* Co2Cr2O7 in C2/m: r2SCAN+U magnetic moment 0.0 Bohr magnetons per atom
* La2SnS4 in I-42d: r2SCAN+rVV10 density ρ 5.24 g cm⁻³, energy relative to the most stable decomposition products 48 meV atom⁻¹, E_coh 5.38 eV per atom
* Ba3MnSe5 in I4/mcm: r2SCAN+rVV10 E_f -1.8 eV per atom
* FeB-type TiB: DFT (r2SCAN) E_f -0.9 eV per atom; vs experiment: formation enthalpy -160 kJ/mol, or -0.829 eV/atom (298 K)
* LiTaOS in R-3m: DFT (r2SCAN) density ρ 7.93 g cm⁻³, energy relative to the most stable decomposition products 146 meV atom⁻¹, E_coh 5.70 eV per atom
* Mg2Cr5S7 in Cm: DFT (r2SCAN) calculated band gap 0.0 eV
* Ba2NiRhO6 in R-3m: r2SCAN+U magnetic moment 0.2 Bohr magnetons per atom
* Li2FeO3 in C2/m: r2SCAN+U E_f -1.9 eV per atom